Simulation summary

* alpha-quartz SiO2 (P3221), Ir on Si's site, charge -2, spin 1/2, about C1 symmetry: PBEsol on HSE06 geometries net spin on all the Ir atoms 0.74 electrons, net spin on all the O atoms 0.25 electrons, net spin on all the Si atoms 0.01 electrons